Calculated properties

monoclinic ordered GeS0.25Se0.5Te0.25 (Pm), -2% uniaxial strain along [010] / LDA / hole mass (harmonic mean over directions): 0.693 m_e
trigonal S2Se4Sn3 (P3m1), +1.5% uniaxial strain along [1-100], other dimensions held / PBE+D3(BJ) / hole mass (harmonic mean over directions): 0.710 m_e / energy relative to the unstrained cell: 1.786 meV/atom / uniaxial stress, positive in tension: 1.575 GPa
rhombohedral InAlMgO4 (indium aluminum magnesium oxide) (R3m), +1.5% shear strain between [11-20] and [0001] / PBE (remark: doubtful) / hole mass (harmonic mean over directions): 2.466 m_e
AlBNAs (P-6m2) / PBE+D3(BJ) / hole mass (harmonic mean over directions): 0.155 m_e
spinel tin nitride, at 3 GPa / PBEsol (remark: doubtful) / hole mass (harmonic mean over directions): 0.808 m_e
orthorhombic SnSe (tin selenide) (Cmcm) / rVV10 (remark: doubtful) / hole mass (harmonic mean over directions): 0.135 m_e; vs measured: SnSe (orthorhombic, distorted NaCl, Pnma): hole mass 0.15 m_e
monoclinic ordered ScTa0.5Nb0.5O4 (P2) / PBE (remark: doubtful) / hole mass (harmonic mean over directions): 2.590 m_e
HfTiZr2O8 (I-42m), -1.5% uniaxial strain along [001] / PBE (remark: doubtful) / hole mass (harmonic mean over directions): 1.680 m_e
tetragonal Al2Sc5N7 (aluminum scandium nitride) (I-4m2) / PBEsol / hole mass (harmonic mean over directions): 5.657 m_e
tetragonal LiCuCl2 (lithium copper chloride) (P4/mmm) / PBEsol+D3(BJ) (remark: doubtful) / hole mass (harmonic mean over directions): 0.713 m_e
InSc3O6 (R3) / LDA (remark: doubtful) / hole mass (harmonic mean over directions): 2.383 m_e
tetragonal HfLiO6ScZr (I-4) / PBE / hole mass (harmonic mean over directions): 1.269 m_e
orthorhombic Sr2ScNbO6 (strontium scandium niobium oxide) (Pmm2) / PBE (remark: doubtful) / hole mass (harmonic mean over directions): 1.528 m_e
BiSb3Se3Te3, sheet, +2.4% biaxial strain in its plane / GLLB-SC / hole mass (harmonic mean over directions): 0.672 m_e
GeF4 (I4/mmm), at 2 GPa / PBE+D3(BJ) / hole mass (harmonic mean over directions): 2.628 m_e
Cd4SSe2Te (Pm), -0.75% uniaxial strain along [010] / PBE (remark: doubtful: the gap is so narrow that the bands may be inverted) / hole mass (harmonic mean over directions): 0.126 m_e
monoclinic ordered CdScAl0.5Ga0.5O4 (Pm), on the lattice of Mg2Sc2AlGaO8 / PBE (remark: doubtful) / hole mass (harmonic mean over directions): 2.643 m_e
tetragonal ordered Ge0.2Si0.8C (I-4m2) / LDA / hole mass (harmonic mean over directions): 0.486 m_e
monoclinic NiP2S6Ti (C2) / PBEsol (remark: doubtful) / hole mass (harmonic mean over directions): 0.822 m_e
cubic VCoSi (vanadium cobalt silicide) (F-43m), -2% biaxial strain in the (001) plane / PBEsol / hole mass (harmonic mean over directions): 0.645 m_e / energy relative to the unstrained cell: 12.60 meV/atom / mean in-plane stress, positive in tension: -7.922 GPa
SrAl2TiO6 (R32) / PBEsol / hole mass (harmonic mean over directions): 1.349 m_e
CaCl2-type calcium bromide (Pnnm), +0.5% uniaxial strain along [010] / GLLB-SC / hole mass (harmonic mean over directions): 0.990 m_e
tetragonal Li2SrSnS4 (lithium strontium tin sulfide) (I-42m) / PBE+D3(BJ) / hole mass (harmonic mean over directions): 0.756 m_e
orthorhombic Al2AsGaP2 (Imm2) / r2SCAN / hole mass (harmonic mean over directions): 0.287 m_e
In2Si2O7 (C2/m) / PBEsol (remark: doubtful) / hole mass (harmonic mean over directions): 1.959 m_e
WMoTe4 (P-3m1), +1% biaxial strain in the (0001) plane / rev-vdW-DF2 / hole mass (harmonic mean over directions): 1.440 m_e / energy relative to the unstrained cell: 2.271 meV/atom / mean in-plane stress, positive in tension: 1.470 GPa
monoclinic GeO2 (germanium dioxide) (Cc), -0.75% biaxial strain in the (001) plane / LDA (remark: doubtful) / hole mass (harmonic mean over directions): 4.205 m_e
wurtzite magnesium oxide / TPSS / hole mass (harmonic mean over directions): 0.982 m_e
monoclinic ordered Sn1.5Ge0.5SiN4 (Pm), -3.6% biaxial strain in the (001) plane / PBEsol (remark: doubtful) / hole mass (harmonic mean over directions): 1.581 m_e
hexagonal ordered BiGa0.5In0.5S3 (P-6m2) / PBE (remark: doubtful: the gap is so narrow that the bands may be inverted) / hole mass (harmonic mean over directions): 0.763 m_e
trigonal GaAl2N3 (gallium aluminum nitride) (P3m1), +1% biaxial strain in the (0001) plane / SCAN / hole mass (harmonic mean over directions): 0.741 m_e
rhombohedral CaCN2 (calcium cyanamide) (R-3m), +4.5% shear strain between [0001] and [1-100] / PBE / hole mass (harmonic mean over directions): 0.889 m_e / energy relative to the unstrained cell: 0.942 meV/atom / shear stress: 0.472 GPa